First-principles data

PbZn3Se2Te2 (Pmm2) by WC (remark: doubtful: it includes the strain energy of another functional's geometry) -> formation enthalpy -0.39 eV/atom
Ti4MoCN2 (P-6m2) by MACE-MPA-0 (machine-learned potential) -> formation enthalpy -1.00 eV/atom
IrZn2Ge (P63/mmc) by vdW-DF-C09 (remark: doubtful: it includes the strain energy of another functional's geometry) -> formation enthalpy -0.22 eV/atom
UPtGa (P-62m) by GAM (remark: doubtful) -> formation enthalpy -0.80 eV/atom
Y4Rh3Pt (P4/mmm) by DFT (r2SCAN) -> formation enthalpy -1.00 eV/atom
In6Te2S (C2/m) by MS0 (remark: doubtful: it includes the strain energy of another functional's geometry) -> formation enthalpy -0.19 eV/atom
SrLa2Te2F4 (I4/mmm) by SevenNet-0+D3(BJ) (machine-learned potential) -> formation enthalpy -3.17 eV/atom
Ga5B3N7Sb (P3m1) by MACE-MPA-0 (machine-learned potential) (remark: doubtful: it includes the strain energy of another functional's geometry) -> formation enthalpy -0.29 eV/atom